Calculated properties

Calculations on La3Al (Pm-3m) (r2SCAN structure) with r2SCAN + Boltzmann transport with a constant mean free path (remark: not checked against measurements; the lattice has imaginary phonons at 295 K in one or more functionals) yield an orbital contribution to the transverse MR ratio (3-axis avg., B·λ = 100 T·nm) of 1.8 %, an orbital contribution to the transverse MR ratio (3-axis avg., B·λ = 1000 T·nm) of 41 %, a longitudinal orbital MR ratio [ρ(B) − ρ(0)]/ρ(0) at Bℓ = 100 T nm, three-axis mean of 1.5 % and a longitudinal orbital MR ratio [ρ(B) − ρ(0)]/ρ(0) at Bℓ = 1000 T nm, three-axis mean of 31 %.